Q: What does HSE06+D3(BJ) give for 4Hb-TaS2 in P63/mmc?
A: The density of states within about 0.4 eV of the Fermi energy is 0.433 states/eV per atom.

Task: estimate the DFT-PBEsol result for Ba2Au6Tl5In in Pm.
Answer: density of states within about 0.4 eV of the Fermi energy 0.394 states/eV per atom, maximum phonon frequency at Γ (simulation cell) 138.2 cm⁻¹ and enthalpy of mixing ΔH<sub>mix</sub> from the Pmmn end members BaAu<sub>3</sub>In<sub>3</sub> and BaAu<sub>3</sub>Tl<sub>3</sub> 1.484 meV/atom

Task: estimate the DFT (LDA) result for a neutral Te vacancy defect in HgCd<sub>2</sub>Se<sub>2</sub>Te in Cm, monoclinic (36-atom cell).
Answer: computed largest spacing between adjacent energy levels near the Fermi level 0.379 eV and computed HOMO-LUMO gap 0.379 eV

Q: What does DFT-PBEsol give for Ga substituting for Sn in Cu2HgSnSSe3 in Cm (1 in 4)?
A: The computed HOMO-LUMO gap is 0.000 eV.